[PBE] TaSiCSn (Pmm2, orthorhombic), at 10 GPa: density of states within about 0.2 eV of the Fermi level = 0.512 states/eV per atom, mean Fermi velocity = 4.100 10⁵ m/s
[vdW-DF-cx] Sr2GaSbO6 (P4/mbm, tetragonal): mean electron effective mass = 0.27 electron masses
[PBEsol] titanium dioxide(B), -2% biaxial strain in the (001) plane: longest distance from Ti to its first shell of neighbours = 2.144 Å, strain normal to the (001) plane = 1.772 %
[PBEsol] Co2NCl (P3m1, trigonal): volume = 12.3 Å³ per atom
[GW (G0W0 from PBE)] zincblende beryllium selenide, +1.5% shear strain between [110] and [001]: calculated band gap = 3.67 eV [measured: unstrained BeSe (adamantine, F-43m): band gap = 4.3 eV (300 K)]
[HSE06@PBE] Ge4S2SeTe (Pm, monoclinic), +1% biaxial strain in the (001) plane: calculated band gap = 1.16 eV
[LDA] Cs2AgYF6 (Fm-3m, cubic) (remark: without LO-TO splitting): highest zone-center phonon frequency = 524 cm⁻¹
[LDA] ScInAlN3 (C2/m, monoclinic), -2.4% biaxial strain in the (100) plane: volume = 10.3 Å³ per atom
[PBE] SrIr2 (Fd-3m), -1.2% uniaxial strain along [111] (remark: doubtful: the average over energy may be far from the value at the Fermi level itself, and can even change the other way): density of states within about 0.2 eV of the Fermi level = 1.056 states/eV per atom
[PET-OMat-S (machine-learned potential)] CuAlCr4S8 (F-43m), +2% biaxial strain in the (111) plane, other dimensions held: energy relative to the unstrained cell = 8.497 meV/atom, mean in-plane stress, positive in tension = 3.776 GPa
[PET-MAD-S 1.6 (machine-learned potential)] Si2GeO6 (C222, orthorhombic), +2% biaxial strain in the (010) plane: volume = 14.7 Å³ per atom
[PET-MAD-S 1.6 (machine-learned potential)] PdAuAgBi (R-3m), at 5 GPa: volume = 18.5 Å³ per atom